Simulation summary

Q: What does DFT (r2SCAN) give for a neutral Na antisite on the Bi site in Na₂AcBiSe₄ (#10) (32-atom cell)?
A: The average outward movement of the atoms coordinating the defect site is 0.128 Å and the largest displacement of a host atom is 0.211 Å.

Q: What does DFT (r2SCAN) give for the neutral Ra vacancy in Ra₂ScWO₆ (#225) (40-atom cell)?
A: The average outward movement of the atoms coordinating the defect site is 0.042 Å and the largest displacement of a host atom is 0.053 Å.

Task: estimate the DFT (r2SCAN) result for the neutral Sn vacancy (site 1 of 4) in ZrMn₆GaSn₅ (#187) (39-atom cell).
Answer: average outward movement of the atoms coordinating the defect site -0.025 Å and largest displacement of a host atom 0.051 Å

Task: estimate the DFT (r2SCAN) result for a neutral Rh antisite on the Ge site (site 3 of 3) in Sr₂Rh₃PdGe₄ (#115) (30-atom cell).
Answer: average outward movement of the atoms coordinating the defect site 0.053 Å and largest displacement of a host atom 0.184 Å

Task: estimate the DFT (r2SCAN) result for the neutral Nb vacancy (14-fold site) in Ti₄Nb₃Pt₂ (#164) (36-atom cell).
Answer: average outward movement of the atoms coordinating the defect site -0.043 Å and largest displacement of a host atom 0.176 Å

Task: estimate the hybrid DFT (HSE06) result for a neutral Se antisite on the S site in K₂Na₂SSe (#99) (48-atom cell) (remark: doubtful: the result may have an error that comes from the set-up or the analysis).
Answer: average outward movement of the atoms coordinating the defect site 0.058 Å

Task: estimate the DFT (r2SCAN) result for the neutral Mg vacancy (next to 4 Mg and 4 Zn) in Mg₂ScZn (#216) (32-atom cell).
Answer: average outward movement of the atoms coordinating the defect site -0.399 Å and largest displacement of a host atom 0.800 Å

Q: What does DFT (r2SCAN) give for the neutral Nb vacancy in Mg₄ZrNb₃N₈ (#166) (32-atom cell)?
A: The average outward movement of the atoms coordinating the defect site is 0.111 Å and the largest displacement of a host atom is 0.301 Å.

Q: What does DFT (r2SCAN) give for the neutral N vacancy (next to 3 In and 3 Sc) in YSc₃In₂N₆ (#164) (36-atom cell)?
A: The average outward movement of the atoms coordinating the defect site is 0.059 Å and the largest displacement of a host atom is 0.139 Å.

Q: What does DFT (r2SCAN) give for a neutral La vacancy in LaRh2P2 (P4/nmm) (40-atom cell)?
A: The average outward movement of the atoms coordinating the defect site is -0.018 Å and the largest displacement of a host atom is 0.067 Å.

Task: estimate the DFT (r2SCAN) result for the neutral P vacancy (site 2 of 2) in In₈N₃P₂As₃ (#6) (32-atom cell).
Answer: average outward movement of the atoms coordinating the defect site -0.058 Å and largest displacement of a host atom 0.672 Å

Q: What does r2SCAN+D3(BJ) give for the neutral Cd vacancy in Mg₂CdSn₃O₆ (#8) (48-atom cell)?
A: The average outward movement of the atoms coordinating the defect site is 0.060 Å and the largest displacement of a host atom is 0.319 Å.

Task: estimate the DFT (r2SCAN) result for the neutral Pd vacancy in Hf₄PdCu (#123) (54-atom cell).
Answer: average outward movement of the atoms coordinating the defect site -0.021 Å and largest displacement of a host atom 0.039 Å

Q: What does DFT (r2SCAN) give for a neutral Ta antisite on the Mn site (site 3 of 5) in TaMn₃ (#156) (36-atom cell) (remark: not the ground state; doubtful)?
A: The average outward movement of the atoms coordinating the defect site is 0.082 Å and the largest displacement of a host atom is 0.090 Å.

Task: estimate the DFT (r2SCAN) result for a neutral Ca vacancy (next to 4 Au and 3 Ga) in Ca4AuGa3 (Pmm2) (32-atom cell).
Answer: average outward movement of the atoms coordinating the defect site -0.504 Å and largest displacement of a host atom 2.143 Å

Q: What does DFT (r2SCAN) give for a neutral Tc-on-Tl antisite in Tl2TcCl6 (Fm-3m) (36-atom cell) (remark: doubtful: the cell's symmetry or starting geometry may have kept it from a lower structure)?
A: The average outward movement of the atoms coordinating the defect site is -0.282 Å and the largest displacement of a host atom is 0.288 Å.